[r²SCAN] gadolinium dodecaboride (GdB₁₂) [Fm3̄m, No. 225]: nearest neighbours (B–B) = 1.73 Å, nearest neighbours (Gd–B) = 2.79 Å
[r²SCAN] FeTa₄Ge₃ [I4/mcm, No. 140]: nearest neighbours (Fe–Fe) = 2.48 Å, nearest neighbours (Ge–Ge) = 2.48 Å, nearest neighbours (Fe–Ge) = 2.56 Å, nearest neighbours (Ta–Ge) = 2.67 Å
[r²SCAN+rVV10] C₈H₄B₂S₆ [P2₁/c, No. 14]: nearest neighbours (C–H) = 1.08 Å, nearest neighbours (C–C) = 1.37 Å, nearest neighbours (B–B) = 1.67 Å, nearest neighbours (C–S) = 1.71 Å
[r²SCAN] Sn₂InPt₂RuY₃ [Amm2, No. 38]: nearest neighbours (Ru–Sn) = 2.72 Å, nearest neighbours (Ru–In) = 2.80 Å, nearest neighbours (Pt–Sn) = 2.87 Å, nearest neighbours (Y–Pt) = 3.00 Å
[r²SCAN+rVV10] C₁₁H₉N₅S [P1̄, No. 2]: nearest neighbours (H–N) = 1.02 Å, nearest neighbours (C–H) = 1.08 Å, nearest neighbours (C–N) = 1.16 Å, nearest neighbours (N–N) = 1.36 Å, nearest neighbours (C–C) = 1.38 Å, nearest neighbours (C–S) = 1.66 Å
[r²SCAN] Ag₅TeSe₆ [C2/m, No. 12]: nearest neighbours (Ag–Se) = 2.64 Å, nearest neighbours (Te–Se) = 2.80 Å
[r²SCAN] Mg₆Ca₅Sr [Cmmm, No. 65]: nearest neighbours (Ca–Mg) = 3.41 Å, nearest neighbours (Sr–Mg) = 3.51 Å
[r²SCAN] Al₂Ni₄Ti₃ [P3̄m1, No. 164]: nearest neighbours (Ni–Al) = 2.45 Å, nearest neighbours (Ti–Ni) = 2.48 Å
[r²SCAN] YNi2Al2 [I4/mmm]: nearest neighbours (Ni–Al) = 2.37 Å, nearest neighbours (Y–Al) = 3.10 Å
[r²SCAN+U+rVV10] RbCaCoBr5 [C2/c]: nearest neighbours (Co–Br) = 2.42 Å, nearest neighbours (Ca–Br) = 2.76 Å, nearest neighbours (Rb–Br) = 3.30 Å
[r²SCAN] ZrBaGe₂O₇ [C2, No. 5]: nearest neighbours (Ge–O) = 1.73 Å, nearest neighbours (Zr–O) = 2.05 Å, nearest neighbours (Ba–O) = 2.55 Å
[r²SCAN+rVV10] PdSr₃As₂ [Pnma, No. 62]: nearest neighbours (Pd–As) = 2.65 Å, nearest neighbours (Sr–Pd) = 3.04 Å